DFT results

[WC] Ni₂BaGeAs (C2/m), C2/m ordered phase, 56% dissimilar pairs (remark: doubtful: it includes the strain energy of another functional's geometry): formation energy = -0.60 eV per atom
[RPBE] SnIn₂Cu₂Sb (P4̄m2): formation energy = 0.08 eV per atom
[SevenNet-0 (machine-learned potential)] GeSn₂ZnO₄ (P4mm) (remark: doubtful: it includes the strain energy of another functional's geometry): formation energy = -1.19 eV per atom
[GGA-PBEsol] Zr₆BSnSi (P6̄): formation energy = -0.60 eV per atom
[revPBE+D3(BJ)] BiSbTe3 (R3m), R3m order with 50% unlike pairs (remark: doubtful: it includes the strain energy of another functional's geometry): formation energy = -0.19 eV per atom
[PET-OMat-S (machine-learned potential)] NiPtFeMn (Pmmm) (remark: not the ground state): formation energy = -0.17 eV per atom
[GGA-PBEsol] Co₄GeSi (P6̄m2) (remark: doubtful: it includes the strain energy of another functional's geometry): formation energy = -0.27 eV per atom
[r²SCAN] ZnSiO3 (R32) (remark: doubtful: it includes the strain energy of another functional's geometry): formation energy = -2.29 eV per atom [measured: ZnSiO3 (phase not stated): formation enthalpy = -1260 kJ/mol (298 K)]